{"formula": "SnON", "sg": "C2/m, #12", "xc": "r2SCAN+rVV10", "conduction-band effective mass along a [m_e]": 0.66, "electron effective mass me* along the b direction [m_e]": 0.73, "conduction-band effective mass normal to the (001) plane [m_e]": 1.1}
{"formula": "K₃Tl₃SrI₈", "sg": "R-3m, #166", "xc": "r2SCAN+rVV10", "nearest-neighbour Sr–I distance [Å]": 3.29, "nearest-neighbour K–I distance [Å]": 3.48, "nearest-neighbour Tl–I distance [Å]": 3.49}